Calculated properties

formula  system  method  remark  log10 of the rate constant of the reaction from the adsorbed state in s⁻¹ (250 °C)
a-SiO₂ (4.1 OH/nm²)  reaction O-[C5H15N2Si]* + Ru(EtCp)2 → O-Ru(EtCp)* + [C5H15N2Si]EtCp (Ru(EtCp)2 = bis(ethylcyclopentadienyl)ruthenium) at a full inhibitor layer of tris(dimethylamino)(methyl)silane (bound by SiMe(NMe2)3 + H* → SiC5H15N2* + C2H7N; 1.4 per nm²), supercell area 1.45 nm², p_gas = 10 Pa  transition-state theory on HSE06-D3(BJ)//r2SCAN+rVV10  not checked against measurements; from a constrained structure, not a true saddle; one patch of a glass that a learned potential made; the slab has a lower form; with estimated vibrations  -38.9